First-principles data

| Compound | Space group | Case | Functional | Remark | Result | measured |
|---|---|---|---|---|---|---|
| CaPbTi2O6 | I4mm | - | GGA-PBE | - | volume 13 Å³ per atom | - |
| CSi9 | I-4, tetragonal | - | GFN1-xTB (tight binding) | - | bulk modulus 104 GPa | - |
| Ca6N2PAs | P4/mmm, tetragonal | - | GGA-PBEsol | - | energy of formation -1.1 eV per atom | - |
| SrAu5 | P6/mmm, hexagonal | - | r²SCAN+D3(BJ) | - | computed band gap 0.0 eV | - |
| BaCa2PAs | P4mm, tetragonal | -1.6% biaxial strain in the (100) plane | GGA-PBE | - | computed band gap 1.7 eV | - |
| InGaPSb | P3m1 | +0.5% biaxial strain in the (0001) plane | GGA-PBEsol | - | lattice constant a 4.246 Å; lattice constant c 6.944 Å; density 5.166 g/cm³; mean distance to the nearest neighbour 2.487 Å; shortest distance from Ga to its first shell of neighbours 2.370 Å; longest distance from Ga to its first shell of neighbours 2.625 Å | - |
| tetragonal dimanganese antimonide | - | -2.4% biaxial strain in the (001) plane | GGA-PBE | - | strain normal to the (001) plane 1.459 % | - |
| MnFeP2 | Pmn21, orthorhombic | - | GGA-PBEsol | - | volume 11 Å³ per atom | - |
| InGaPBi | R3m, rhombohedral | - | GGA-PBE | - | lowest optical phonon at the zone centre (negative if imaginary) 40.46 cm⁻¹ | - |
| Ga8As7P | P3m1 | -2.4% biaxial strain in the (0001) plane | GGA-PBEsol | - | energy relative to the unstrained cell 14.37 meV/atom; mean in-plane stress, positive in tension -4.474 GPa | - |
| MgZr2N3Cl | P4/mmm, tetragonal | - | BLYP | - | computed band gap 0.0 eV | - |
| In5PAs4 | R3m, rhombohedral | - | GFN1-xTB (tight binding) | - | volume 28 Å³ per atom | - |
| zinc-blende CdTe | F-43m | +1% biaxial strain in the (111) plane | GGA-PBE | - | lattice constant a 6.647 Å; density 5.429 g/cm³; mean distance to the nearest neighbour 2.869 Å; shortest distance from Cd to its first shell of neighbours 2.869 Å; longest distance from Cd to its first shell of neighbours 2.881 Å; strain normal to the (111) plane -0.761 % | unstrained CdTe (cubic, F-43m): density 5.86 g/cm³; unstrained CdTe (zincblende, F-43m): a = 6.482 Å (298 K) |
| tantalum carbide | P-6m2, hexagonal | on the lattice of MoC | DFT-LDA | - | lowest optical phonon at the zone centre (negative if imaginary) 607.1 cm⁻¹ | - |
| CuZr | Cm, monoclinic | +2.4% biaxial strain in the (100) plane, other dimensions held | GGA-PBEsol | - | density of states within about 0.2 eV of the Fermi level 1.026 states/eV per atom; energy relative to the unstrained cell 15.76 meV/atom; mean in-plane stress, positive in tension 6.129 GPa | - |
| La3FeAl2O9 | P4/mmm, tetragonal | at 4 GPa | GGA-PBE | doubtful: the k-mesh, or the interpolation on it, may be too coarse | net moment 0.2 μB per atom | - |